## amorphous Al₂O₃ surface bearing 7.2 OH groups per nm², reaction [C2H5S2]* + MoO2Cl2 → Cl* + [C2H5S2]MoO2Cl at a full inhibitor layer of 1,2-ethanedithiol (bound by ethanedithiol + OH* → C2H5S2* + H2O; 2.7 per nm²), lateral cell area: 1.11 nm²
r2SCAN+rVV10 results
remark: an unconfirmed saddle; one patch of a glass that a learned potential made; the slab has a lower form
Bader partial charge on the reacting Al atom in the transition-state structure: 2.56 e
Bader partial charge on the reacting S atom in the transition-state structure: -0.56 e
Bader partial charge on the reacting Mo atom in the transition-state structure: 2.41 e
Bader partial charge on the reacting Cl atom in the transition-state structure: -0.69 e